{"formula": "FeCo2Pt5Ni2(110) surface", "sg": "#10", "case": "6.9 Å slab", "xc": "HSE06 hybrid DFT", "total magnetic moment per atom [μ_B/atom]": 1.23}
{"formula": "CoNi4", "sg": "#166", "xc": "GGA-PBEsol", "total magnetic moment per atom [μ_B/atom]": 0.82}
{"formula": "LiFeCl4", "sg": "I-4", "case": "(100) surface, 11.1 Å film", "xc": "HSE06 hybrid DFT", "total magnetic moment per atom [μ_B/atom]": 0.83}
{"formula": "Ti4AgZn", "case": "(110)-oriented film, ≈8 Å thick, Ag → Cu substitution at the outermost Ag sites", "xc": "GGA-PBEsol", "total magnetic moment per atom [μ_B/atom]": 0.34}
{"formula": "SrVO3(010) surface", "sg": "#11", "case": "5.9 Å slab", "xc": "HSE06 hybrid DFT", "total magnetic moment per atom [μ_B/atom]": 0.20}
{"formula": "NdO2 (neodymium dioxide)", "sg": "#12", "xc": "HSE06 hybrid DFT", "total magnetic moment per atom [μ_B/atom]": 1.00}
{"formula": "BaEr2NiO5", "sg": "Immm", "xc": "r2SCAN+SOC", "total magnetic moment per atom [μ_B/atom]": 0.88}
{"formula": "NbMnRuIr", "sg": "#216", "xc": "OFR2", "total magnetic moment per atom [μ_B/atom]": 1.20}
{"formula": "MoTlOCl4", "sg": "C2", "xc": "HSE06 hybrid DFT", "total magnetic moment per atom [μ_B/atom]": 0.14}
{"formula": "Li2UBr6(110) surface", "sg": "#12", "case": "11.3 Å slab", "xc": "r2SCAN meta-GGA", "total magnetic moment per atom [μ_B/atom]": 0.22}
{"formula": "Hf2ZrV2Se10", "sg": "#12", "xc": "rVV10", "total magnetic moment per atom [μ_B/atom]": 0.15}
{"formula": "V2S3", "sg": "R-3c", "case": "(11-20) surface, 8.4 Å film", "xc": "GGA-PBEsol", "total magnetic moment per atom [μ_B/atom]": 0.29}
{"formula": "CoPt", "sg": "P-1", "xc": "HSE06 hybrid DFT", "total magnetic moment per atom [μ_B/atom]": 1.22, "expt.": "CoPt (CuAu type, P4/mmm): saturation moment per atom = 1 μB (0 K, ordered state)"}
{"formula": "CoNi2Cu(11-20) surface", "sg": "#166", "case": "3.7 Å slab", "xc": "BEEF-vdW", "total magnetic moment per atom [μ_B/atom]": 0.80}
{"formula": "HoSI", "sg": "Pmmn", "xc": "LDA (VWN)", "total magnetic moment per atom [μ_B/atom]": 1.33}
{"formula": "Rh2O3(II)-type diiron trioxide(100) surface", "case": "3.4 Å slab", "xc": "r2SCAN meta-GGA", "total magnetic moment per atom [μ_B/atom]": 1.71}
{"formula": "SmCuSi(11-20) surface", "sg": "#194", "case": "4.1 Å slab", "xc": "GGA-PBEsol", "total magnetic moment per atom [μ_B/atom]": 1.88}
{"formula": "HNiOCl(010) surface", "sg": "#160", "case": "6.5 Å slab", "xc": "HISS", "total magnetic moment per atom [μ_B/atom]": 0.50}
{"formula": "PbCl2-type europous chloride(010) surface", "case": "8.8 Å slab", "xc": "GGA-PBEsol", "total magnetic moment per atom [μ_B/atom]": 2.33}
{"formula": "TiMnO4", "sg": "I-4m2", "case": "(100) surface, 7.4 Å film", "xc": "HSE06 hybrid DFT", "total magnetic moment per atom [μ_B/atom]": 0.50}
{"formula": "IrCo2Ni", "sg": "#187", "xc": "r2SCAN+rVV10", "total magnetic moment per atom [μ_B/atom]": 1.31}
{"formula": "AgCuF6(11-20) surface", "sg": "#148", "case": "13.1 Å slab", "xc": "GGA-PBEsol", "total magnetic moment per atom [μ_B/atom]": 0.01}
{"formula": "SrCoAsO6(11-20) surface", "sg": "#149", "case": "9.7 Å slab", "xc": "HSE06 hybrid DFT", "total magnetic moment per atom [μ_B/atom]": 0.22}
{"formula": "Ti4Co5Cu", "sg": "P4/mmm", "case": "(101) surface, 8.7 Å film", "xc": "r2SCAN meta-GGA", "remark": "doubtful", "total magnetic moment per atom [μ_B/atom]": 0.35}
{"formula": "CoPt2Ni3", "sg": "Cm", "case": "(010) surface, 3.9 Å film", "xc": "r2SCAN meta-GGA", "total magnetic moment per atom [μ_B/atom]": 1.00}
{"formula": "HoOF (holmium oxide fluoride)", "sg": "#166", "case": "(0001) facet, 12.5 Å slab", "xc": "GGA-PBEsol", "total magnetic moment per atom [μ_B/atom]": 1.33}
{"formula": "Cu4MnTe2Se2", "sg": "#5", "xc": "GGA-PBEsol", "total magnetic moment per atom [μ_B/atom]": 0.33}
{"formula": "Cs2U2HfTiTe10", "sg": "#10", "xc": "MVS", "total magnetic moment per atom [μ_B/atom]": 0.33}
{"formula": "CoNi2", "case": "(001)-oriented film, around 10 Å in thickness", "xc": "r2SCAN meta-GGA", "total magnetic moment per atom [μ_B/atom]": 1.13}
{"formula": "TmSb (thulium monoantimonide)", "sg": "#225", "xc": "GGA-PBEsol", "total magnetic moment per atom [μ_B/atom]": 0.76}
{"formula": "Fe3B", "sg": "Pnma", "xc": "HSE06 hybrid DFT", "total magnetic moment per atom [μ_B/atom]": 1.90}
{"formula": "BaVRuO6(11-20) surface", "sg": "#149", "case": "7.7 Å slab", "xc": "HSE12", "remark": "not the ground state", "total magnetic moment per atom [μ_B/atom]": 0.11}